First-principles data

compound  system  functional  remark  quadrupole coupling C_Q of ¹⁷O [MHz]  field-gradient asymmetry η
amorphous InGaZnO4  O atom (bonded to 3 In; 3.24 Å from the defect) at interstitial H (charge +1; as a hydroxyl; nearest metals In at 2.6 Å, In at 2.6 Å, In at 2.8 Å, Ga at 3.3 Å and In at 3.3 Å)  DFT (r2SCAN)  such values missed their lab check; a learned potential made the glass  4.80  0.28